{"compound": "Ag4RuO5", "space_group": "P-1", "method": "r²SCAN", "cell volume per atom [Å³ per atom]": 15}
{"compound": "Ti2CrFe2Ga", "space_group": "C2/m", "method": "r²SCAN", "cell volume per atom [Å³ per atom]": 14}
{"compound": "Si2B11P", "space_group": "Cmc2_1", "method": "r²SCAN", "cell volume per atom [Å³ per atom]": 10}
{"compound": "Eu3Cu2Se4", "space_group": "P-1", "method": "r²SCAN", "cell volume per atom [Å³ per atom]": 25}
{"compound": "W5N6", "space_group": "P6_3/mcm", "method": "r²SCAN", "cell volume per atom [Å³ per atom]": 11}
{"compound": "Ag3Cl2F", "space_group": "I4/mmm", "method": "r²SCAN", "cell volume per atom [Å³ per atom]": 19}
{"compound": "Zr3CoZn", "space_group": "Cmcm", "method": "r²SCAN", "cell volume per atom [Å³ per atom]": 19}
{"compound": "ZnGaAsPo", "space_group": "P3m1", "method": "r²SCAN", "cell volume per atom [Å³ per atom]": 27}